{"formula": "Ag3CuF8", "sg": "C222, No. 21", "xc": "r2SCAN", "volume [Å³/atom]": 15.8}